DFT results

At the r2SCAN level, Li9NO3 (space group Pm-3m) shows a calculated band gap of 3.68 eV.